DFT results

CdHgTe2 in I-42d, (110) surface, 11.5 Å film by DFT-HSE06 → nearest-neighbor distance averaged over all atoms 2.795 Å, separation of the film's two opposite outermost atomic planes 9.681 Å, shortest interatomic distance 2.766 Å
tetragonal silicon(IV) sulfide in I4̄2d, tetragonal, Fe substitutional on Si, 6.25% Fe by DFT-HSE06 → calculated largest gap near EF 1.462 eV, calculated energy gap between occupied and unoccupied states 0.843 eV, total magnetic moment per cell 4 μB, max. atomic spin moment ms 3.531 μB
ordered In₀.₆Al₀.₄P₀.₂As₀.₈(100) surface in Imm2, orthorhombic, 8.3 Å film by DFT-r2SCAN → calculated minimum direct energy gap 1.576 eV
Sc6Al2CN in Fm-3m, neutral Al vacancy, 40-atom cell by DFT-r2SCAN → mean outward displacement of first-shell atoms from the defect site 0.053 Å, largest host-atom relaxation distance 0.053 Å
SnHfNb₂S₈ in P2/m, monoclinic, neutral antisite Sn on the S sublattice (next to 1 Nb and 2 Sn), 24-atom cell by v2-sregTM → average DOS within approximately ±0.4 eV of the Fermi level 0.364 states/eV per atom
Cr₇Se₈ in C2/m, monoclinic, neutral O in an interstitial position, 30-atom cell by DFT (LDA) → average DOS within approximately ±0.4 eV of the Fermi level 0.630 states/eV per atom, spin polarisation in the vicinity of the Fermi level 0.82 %, total magnetic moment per cell 6.624 μB, max. atomic spin moment ms 3.251 μB
Cs₂TaF₂Br₄(110) surface in C2/m, monoclinic, 6.1 Å film by WC → WF 3.39 eV
GdZnAsO in P4/nmm, tetragonal by N12 → magnetic moment per atom 1.75 μ_B/atom
FeP4 in C2221, (110) surface, 8.9 Å film by r2SCAN+rVV10 → surface energy per unit area 1.55 J m⁻²
Fe₄Co₅ in I4/mmm, tetragonal by r2SCAN+rVV10 → average DOS within approximately ±0.2 eV of the Fermi level 0.596 states/eV per atom, spin polarisation in the vicinity of the Fermi level -57.23 %, max. atomic spin moment ms 2.949 μB
La₄PoTe₃ in Pm3̄m, cubic by DFT-HSE06 → cell volume per atom 34.3 Å3/atom
SrGe2 in R-3m by PET-OMAD-S (machine-learned potential) → lowest optical phonon frequency at Γ (imaginary shown as negative) 73.47 cm^-1
hexagonal tantalum diboride(112̄0) surface, 9.3 Å film by BLYP → WF 4.46 eV; vs experimental value: TaB2 (P6/mmm): work function 4.06 eV (extrapolated to 0 K from linear high-temperature dependence)
VB₃(001) surface in C2/m, monoclinic, 5.5 Å film by DFT-HSE06 → average DOS within approximately ±0.2 eV of the Fermi level 0.132 states/eV per atom
Au₄Si(100) surface in C222₁, orthorhombic, 11.7 Å film by DFT-r2SCAN → calculated energy band gap 0.00 eV
ordered In₀.₂₅Al₀.₇₅P₀.₂₅As₀.₇₅(112̄0) surface in R3m, rhombohedral, 6.1 Å film by HISS → calculated energy band gap 1.31 eV